DFT results

At the SevenNet-l3i5 (machine-learned potential) level, Ho3ScN4 (Pm-3m, cubic) (remark: not the ground state) shows a compression modulus of 170 GPa.
According to PET-MAD-S 1.6+D3(BJ) (machine-learned potential), KYS2 (R-3m) has a compression modulus of 48 GPa.